Computed values

| compound | space group | method | result |
|---|---|---|---|
| triclinic Rb₂TlNp₂O₇ | No. 2 | r2SCAN+U | occupation n_4p per Rb atom 5.9; occupied Rb 4p band centre relative to the VBM -10.16 eV; occupation n_6s per Tl atom 1.8; occupied Tl 6s band centre relative to the VBM -3.33 eV; occupation n_6p per Tl atom 0.5; occupied Tl 6p band centre relative to the VBM -3.30 eV |
| rhombohedral YSc₂MgZn₄ | No. 166 | r²SCAN | mean Bader atomic volume of yttrium 16.3 Å^3; mean Bader atomic volume of scandium 12.9 Å^3; mean Bader atomic volume of magnesium 6.6 Å^3; mean Bader atomic volume of zinc 26.3 Å^3 |
| tetragonal CaNi₂SiP | No. 129 | r²SCAN | ΔE_f -0.83 eV/atom |
| Li3CeBi2Se6 | C2/m | r²SCAN | energy above the convex hull 0.0 meV per atom; atomization energy per atom 3.56 eV/atom; calculated density 5.88 g/cc |
| tetragonal Sr₄SBr₆ | No. 137 | r2SCAN+rVV10 | conduction-band effective mass parallel to the ab plane 0.38 m_0; electron effective mass m_e* along the c direction 0.34 m_0 |
| ThRuSi3 | I4mm | r²SCAN | Im ε_inter at ħω = 0.5 eV 21; Im ε_inter at ħω = 0.75 eV 25; Im ε_inter at ħω = 1 eV 24; Im ε_inter at ħω = 1.25 eV 22; Im ε_inter at ħω = 1.5 eV 31; Im ε_inter at ħω = 2 eV 23 |
| trigonal SrAlIrO₆ | No. 149 | r²SCAN | calculated density 5.64 g/cc |
| rhombohedral Au₆Zn₁₂Ga | No. 148 | r²SCAN | mean Bader atomic volume of gold 21.1 Å^3; mean Bader atomic volume of zinc 13.7 Å^3; mean Bader atomic volume of gallium 13.3 Å^3 |
| tetragonal Y₃Se₄ | No. 139 | r2SCAN+rVV10 | hyperbolic window width 0.24 eV; average interband ε₂ between 800 and 2500 nm 0.16 |
| orthorhombic YRhO₃ | No. 62 | r²SCAN | ΔE_f -2.44 eV/atom |
| cubic V₂₃C₆ | No. 225 | r²SCAN | net magnetic moment μ 0.00 μ_B/atom |
| cubic HgS | No. 223 | r2SCAN+rVV10 | minimum mercury–sulfur bond distance d_min 2.57 Å |
| tetragonal HfZr₂TiO | No. 123 | r²SCAN | oxygen electric field gradient (V_zz) -0.87 ×10²¹ V/m²; EFG asymmetry parameter η at the O site 0.00; O NQCC (absolute value) 0.541 MHz; position of the highest-frequency peak in the oxygen NQR spectrum 0.162 MHz |
| monoclinic Ga₂TiF₈ | No. 12 | r2SCAN+U | energy above the convex hull 91 meV per atom; calculated density 3.86 g/cc |
| monoclinic C₈H₁₈Si₂ | No. 14 | r2SCAN+rVV10 | minimum carbon–hydrogen bond distance d_min 1.09 Å; C–C nearest-neighbor distance 1.22 Å; minimum silicon–carbon bond distance d_min 1.84 Å |
| tetragonal La₂Co₃NiP₄ | No. 115 | r²SCAN | net magnetic moment μ 0.00 μ_B/atom |